DFT results

We ran r²SCAN+U+rVV10 on BaPb<sub>2</sub>MnBr<sub>8</sub> (space group No. 10) and found that its magnitude of m<sub>s</sub>(Mn) with SOC is 4.56 Bohr magnetons.
When Ti<sub>8</sub>Ta<sub>2</sub>Rh (space group No. 12) is calculated with DFT (r2SCAN), the Fermi-level DOS including spin-orbit effects is 1.01 per eV per atom and the atomization energy per atom with SOC is 5.37 eV/atom.
We ran DFT (r2SCAN) on Rh<sub>4</sub>Pt<sub>4</sub>Sn (space group No. 139) and found that its average partial charge on rhodium by Bader partitioning is 0.01 e, its average partial charge on platinum by Bader partitioning is -0.29 e and its average partial charge on tin by Bader partitioning is 1.14 e.
We ran DFT (r2SCAN) on Ba2Rh3AuSn4 (space group P-4m2) and found that its ΔH<sub>f</sub> is -0.61 eV/atom.